## IrI3/IrAl(110) with mixed Al/Ir termination
optB88-vdW//rev-vdW-DF2 results
remark: the same calculation in rev-vdW-DF2 missed its lab check; some starts fell apart, so it may be short-lived
adsorbate binding energy (negative = attractive): -5.69 eV
formation energy w.r.t. Ir(s) + HI(g) + H$_{2}$(g): -3.96 eV

## gas-phase reaction IrF5 + SiH4 → IrHF4 + SiH3F
PBE0-D3(BJ) results
absolute wavenumber of the transition state's imaginary normal mode: 170 cm^-1
Si-H distance of the breaking bond at the TS: 1.772 angstrom
Ir-F distance of the breaking bond at the TS: 1.970 angstrom
TS Ir-H bond distance (bond being made): 1.666 angstrom
TS F-Si bond distance (bond being made): 2.047 angstrom